First-principles data

Crystal; Case; Method; Remark; Result
gas-phase dissociation InMeF(dmp) → InF(dmp) + CH3; dmp: 3-dimethylaminopropyl; ωB97M-V//ωB97X-D3(BJ); not checked against measurements; bond dissociation energy at 0 K 2.80 eV
breakup of a C6 chain into 2 CCC units (all species adsorbed) on the (211) face of iridium; chain-C6: a chain of bare carbon atoms; rev-vdW-DF2; a much lower path may exist; "C···C distance in the TS, breaking bond 2.05 Å; magnitude of the TS imaginary frequency with the slab atoms held fixed 490 cm^-1; net charge on the adsorbate at the saddle point (Bader partitioning) -1.41 e; zero-point energy correction to the forward activation energy -0.11 eV"
elementary step CH3NCH2* + * → CH2NCH2* + H* on NiSi2(111) with Si termination; -; rev-vdW-DF2; -; "breaking C-H bond distance at the TS 1.77 Å; magnitude of the TS imaginary frequency with the slab atoms held fixed 460 cm^-1; net charge on the adsorbate at the saddle point (Bader partitioning) -1.36 e; zero-point energy correction to the forward activation energy -0.14 eV"
AlS → Al + S (gas phase); -; ωB97M-V//ωB97X-D3(BJ); not checked against measurements; bond dissociation energy at 0 K 4.16 eV